Ge_In + H near the interface of amorphous HfO2 on amorphous In3GaZn2O8 (3.3 Å into the amorphous In3GaZn2O8 from interface 1) was studied in HSE (remark: one site in one model; a metastable level; the glass itself may hold the carrier; this method missed its lab check), where its +1/0 CTL referenced to the VBM of amorphous In3GaZn2O8 equals 1.64 eV.